## Sn₂GaMn₆Si₃ (space group Cmmm)
PBEsol results
remark: doubtful: the cell and its end members may not have kept one structure
mixing energy relative to Mn₂GaSi and Mn₂SnSi in the P4/mmm structure: 2.592 meV atom⁻¹